CHCOH adsorbed on Rh(100)
functional: optB88-vdW//rev-vdW-DF2
remark: the same calculation in rev-vdW-DF2 missed its lab check
adsorption energy (negative if bound): -3.88 eV
formation energy (against CH4(g), H2O(g) and H2(g)): 1.55 eV

HNMe2 adsorbed on Ge(111), with one H on each top Ge atom, molecular adsorbate, areal density 0.80 nm⁻²
functional: r2SCAN+rVV10
remark: not checked against measurements
adsorption energy (negative if bound): -0.28 eV

O3 adsorption on the bare tetragonal-phase SrTiO3(001) slab, SrO termination, molecular adsorbate, areal density 0.83 nm⁻²
functional: HSE06-D3//r2SCAN+rVV10
remark: the real surface's reconstruction is left out; at best metastable, as a reacted form is lower in r2SCAN+rVV10
adsorption energy (negative if bound): -1.37 eV

Sn(NMe2)4 adsorbed on Si(100)-(2×1), with one NH2 and one H on each dimer, and every NH2 on the same side of the row, coverage 0.85 per nm², intact
functional: RPBE-D3//r2SCAN+rVV10
remark: not checked against measurements
adsorption energy (negative if bound): -0.74 eV

Ni(EtCp)2 adsorbed on Ni/Si-terminated NiSi(111) precovered with 3.9 I per nm², in-plane cell area 1.54 nm²
functional: RPBE//rev-vdW-DF2
remark: the same calculation in rev-vdW-DF2 missed its lab check on clean surfaces
adsorption energy (negative if bound): 0.37 eV
change in adsorption energy from the clean surface (positive if weaker): 0.96 eV

Ir(C2H4)2(acac) on Ir(211) with 2.2 Si atoms nm⁻² preadsorbed, 1.82 nm² cell, acac: acetylacetonate
functional: optB88-vdW//rev-vdW-DF2
remark: the same calculation in rev-vdW-DF2 missed its lab check on clean surfaces; an adsorbed state may be short-lived
adsorption energy (negative if bound): -3.62 eV

CO adsorbate on a hydroxylated monoclinic ZrO2(001) surface with a bridging OH coverage of 7.5 per nm², molecular adsorbate, areal density 0.93 nm⁻²
functional: rev-vdW-DF2//r2SCAN+rVV10
remark: not checked against measurements
adsorption energy (negative if bound): -0.34 eV

GeH4 precursor or reactant on an unpassivated β-Si3N4(0001) surface, molecular adsorbate, areal density 0.67 nm⁻²
functional: ωB97M-V//r2SCAN+rVV10
remark: not checked against measurements; the surface is metastable, as it has a lower form; at best metastable, as a reacted form is lower in r2SCAN+rVV10
adsorption energy (negative if bound): -0.97 eV

SiH2Cl2 on fluorinated bixbyite In2O3(111) (10.1 F/nm²), molecular adsorbate, areal density 0.56 nm⁻²
functional: r2SCAN+rVV10
remark: not checked against measurements; one of several forms of this termination; at best metastable, as a reacted form is lower in r2SCAN+rVV10
adsorption energy (negative if bound): -0.75 eV

Ru(acac)2(CO)2 adsorbed on Ru(10-15) precovered with 5.9 Si per nm², 1.69 nm² cell, acac: acetylacetonate
functional: rev-vdW-DF2
remark: this method missed its lab check on clean surfaces
adsorption energy (negative if bound): -1.87 eV

HCOOH on hydroxyl-covered wurtzite ZnO(0001), bridging OH density 5.6 nm⁻², molecular adsorbate, areal density 0.92 nm⁻²
functional: RPBE-D3//r2SCAN+rVV10
remark: not checked against measurements; the slab has an unscreened polarization field; at best metastable, as a reacted form is lower in r2SCAN+rVV10; a bond of the surface opens
adsorption energy (negative if bound): -1.14 eV

MoBr4(ads) on Si-terminated t-MoSi2(112) (Cl precoverage = 8.1 nm⁻²), in-plane cell area 1.24 nm²
functional: RPBE//rev-vdW-DF2
remark: the same calculation in rev-vdW-DF2 missed its lab check on clean surfaces; the surface itself rearranges; the layer has a lower arrangement that the search missed; may include a further rebuilding of the surface
adsorption energy (negative if bound): 0.76 eV

adsorbed Cl atom on δ-phase Ni2Si(100) (setting b < a < c) with Ni termination and a precoverage of 2.9 PF3 per nm², in-plane cell area 1.05 nm²
functional: rev-vdW-DF2
remark: this method missed its lab check on clean surfaces
adsorption energy (negative if bound): -3.48 eV
change in adsorption energy from the clean surface (positive if weaker): 0.09 eV

SiCl4 adsorbate on Si-terminated NbSi2(10-12) bearing 9.1 Cl atoms nm⁻², in-plane cell area 1.53 nm²
functional: r2SCAN+rVV10//rev-vdW-DF2
remark: the same calculation in rev-vdW-DF2 missed its lab check on clean surfaces; the surface itself rearranges; the layer rearranges into a lower form than its reference; the layer has a lower arrangement that the search missed; the search may have missed a lower arrangement of the layer; may include a further rebuilding of the surface
adsorption energy (negative if bound): -0.39 eV
change in adsorption energy from the clean surface (positive if weaker): 0.02 eV

monatomic chlorine adsorbed on the Si-terminated (112) facet of tetragonal-phase WSi2 after adsorption of 6.4 bromine atoms per square nanometer, in-plane cell area 1.24 nm²
functional: RPBE//rev-vdW-DF2
remark: the same calculation in rev-vdW-DF2 missed its lab check on clean surfaces; the surface itself rearranges; the layer rearranges into a higher form than its reference, and a lower one may exist; the layer has a lower arrangement that the search missed
adsorption energy (negative if bound): -2.43 eV
change in adsorption energy from the clean surface (positive if weaker): 1.06 eV

CH3Br adsorbed on Si-terminated ZrSi2(021) (c < a < b)
functional: r2SCAN+rVV10//rev-vdW-DF2
remark: the same calculation in rev-vdW-DF2 missed its lab check
adsorption energy (negative if bound): -0.59 eV
formation energy (against CH4(g), HBr(g) and H2(g)): 0.26 eV